Calculated properties

| crystal | symmetry | theory | G [GPa] | Young's modulus [GPa] |
|---|---|---|---|---|
| ZnRuO4 | Cmmm, no. 65 | DFT (r2SCAN) | 70 | 185 |
| Ni4Cu3Si | I4/mmm, no. 139 | DFT (r2SCAN) | 69 | 186 |